DFT results

1. orthorhombic Ag4 Ni1 Pa1 (Cmcm): r2SCAN meta-GGA atomic volume 18 Å³ per atom
2. orthorhombic Ca1 O4 Ti2 (Pmmn), double counting: following, bands: r2scan, kelvin: 600: r2SCAN+DMFT at 600 K, paramagnetic Eg (DMFT, paramagnetic) 0.0 eV, largest long-lived local moment of the paramagnet along a single axis from dynamical mean-field theory 0.62 Bohr magnetons, largest equal-time local moment along one axis in DMFT 1.33 Bohr magnetons